[HSE06] ordered Hf0.75Zr0.25O2 (C2/m, #12): calculated smallest direct gap = 5.473 eV
[GLLB-SC] MgCN2 (P63/mmc, #194): calculated smallest direct gap = 6.556 eV
[PBEsol] thallium rhodium fluoride (TlRhF6) (R-3, #148): calculated smallest direct gap = 0.630 eV
[HSE06] KBC (P-6m2): calculated smallest direct gap = 1.624 eV